We ran PBEsol ΔSCF on r2SCAN geometries on strontium incorporated on the hafnium sublattice next to interstitial hydrogen in monoclinic HfO2 (charge -1, atom: Sr with 7 O at 2.27 to 2.46 Å and 1 H at 2.76 Å, part of the defect) (remark: such values missed their lab check, which had only other elements) and found that its ΔEB(Sr 3d) relative to Sr_Hf (q = -2) is 0.38 eV.